Simulation summary

DFT-LDA predicts that Cl substituting for O in HgO (space group P3221) (under -0.75% of biaxial strain in the (0001) plane, 1 in 12) (remark: doubtful: it includes the strain energy of another functional's geometry) has a ΔE_sub of 0.86 eV.